In₄B₂P₃As₃ [Cm]
functional: r2SCAN+D4
remark: doubtful: it includes the strain energy of another functional's geometry
ΔHf: -0.1 eV/atom

ordered Ta₀.₅Nb₀.₅C [P4/mmm], neutral missing Nb atom (V_Nb), periodic cell with 32 atoms
functional: DFT (PBEsol)
density of electronic states g(E) within roughly 0.4 eV on either side of the Fermi level: 0.327 states/eV per atom

Ti₃CdZnO₈ [R3m]
functional: r2SCAN meta-GGA
directional harmonic mean hole mass ⟨1/mh*⟩⁻¹: 1.988 m0
ΔH_mix relative to Zn₂Ti₃O₈ (R3̄m) and Cd₂Ti₃O₈ (R3̄m): 18.46 meV per atom

ordered Zr₀.₅Ti₀.₅Se₂, freestanding sheet
functional: DFT (PBEsol)
electron work function: 5.3 eV

ordered Si₀.₅Ge₀.₂₅Sn₀.₂₅ [P3m1], neutral Si-on-Sn antisite (Si_Sn), periodic cell with 36 atoms
functional: DFT (PBEsol)
density of electronic states g(E) within roughly 0.4 eV on either side of the Fermi level: 0.085 states/eV per atom

HgCd₂STe₂ [Imm2], (010) facet, 6.7-Å-thick slab
functional: DFT-LDA
conduction band minimum below the vacuum level: 4.2 eV

PdAl2O4 [Fd-3m]
functional: PET-OMat-S (machine-learned potential)
V/N: 11 Å³/atom

ordered Mg₀.₇₅Zn₀.₂₅O [R3̄m], neutral O self-interstitial (Oᵢ), periodic cell with 32 atoms
functional: HSE06@PBE
calculated largest eigenvalue gap in the neighborhood of the Fermi level: 4.793 eV
calculated energy of the lowest unoccupied state relative to the highest occupied state: 4.793 eV

ordered Al₀.₇₅In₀.₂₅P₀.₂₅As₀.₅Sb₀.₂₅ [Pmm2]
functional: MACE-MPA-0 (machine-learned potential)
bulk elastic modulus: 67 GPa

ordered CuIn₀.₅Al₀.₅O₂ [P3̄m1], neutral Al-on-Cu antisite (Al_Cu), periodic cell with 32 atoms
functional: DFT-LDA
calculated largest eigenvalue gap in the neighborhood of the Fermi level: 0.445 eV
calculated energy of the lowest unoccupied state relative to the highest occupied state: 0.376 eV

ZnCdMgO₃ [P3m1]
functional: MACE-MPA-0 (machine-learned potential)
remark: doubtful: the cell and its end members may not have kept one structure
ΔH_mix relative to Mg₂ZnO₃ (P3̄m1) and Cd₂ZnO₃ (P3̄m1): 21.34 meV per atom

AlB₄N₅ [R3m]
functional: GFN1-xTB (tight binding)
calculated energy of the lowest unoccupied state relative to the highest occupied state: 1.052 eV

Sn3Ge4SiC2 [Cm]
functional: MACE-MPA-0 (machine-learned potential)
bulk elastic modulus: 72 GPa

Ti3CN2 [P-3m1], neutral N vacancy, 24-atom cell
functional: DFT (PBE)
density of electronic states g(E) within roughly 0.4 eV on either side of the Fermi level: 0.378 states/eV per atom

TlInS2-II [R-3m], (11-20) surface, 7.7 Å film
functional: r2SCAN meta-GGA
conduction band minimum below the vacuum level: 4.4 eV

β-Sn3N4 [P63/m], (0001) surface, 8.7 Å film
functional: DFT (PBE)
surface energy per unit area: 1.5 J m⁻²

MnSTe [Pca2₁], (100) facet, 5.9-Å-thick slab
functional: DFT (PBEsol)
maximum local spin moment: 3.037 Bohr magnetons

VSnO4 [Cmmm], (100) surface, 6.5 Å film
functional: DFT (PBEsol)
maximum local spin moment: 0.731 Bohr magnetons

Sn₂PbAu₂Mg [R3m], substitutional In on the Pb site (In_Pb), 1 in every 4 substituted
functional: DFT-LDA
density of electronic states g(E) within roughly 0.4 eV on either side of the Fermi level: 0.377 states/eV per atom

Al₂YLaO₆ [R32], neutral missing La atom (V_La), periodic cell with 40 atoms
functional: DFT (PBE)
net spin magnetic moment per cell: 3 Bohr magnetons
maximum local spin moment: 0.303 Bohr magnetons

NbMoSe₄ [P6̄m2], neutral Mo-on-Nb antisite (Mo_Nb), periodic cell with 24 atoms
functional: rev-vdW-DF2
density of electronic states g(E) within roughly 0.4 eV on either side of the Fermi level: 0.328 states/eV per atom

Al₅BP₆ [Cm], neutral Al self-interstitial (Alᵢ), periodic cell with 36 atoms
functional: DFT (PBE)
remark: doubtful
net spin magnetic moment per cell: 0.222 Bohr magnetons
maximum local spin moment: 0.023 Bohr magnetons

VN [P63/mmc], Al substituting for V, 1 in 18
functional: DFT (PBEsol)
remark: doubtful: it includes the strain energy of another functional's geometry
energy of substitution: 1.3 eV

NbTaBiGe₂Sb [Imm2]
functional: r2SCAN meta-GGA
remark: doubtful: it includes the strain energy of another functional's geometry
ΔHf: -0.2 eV/atom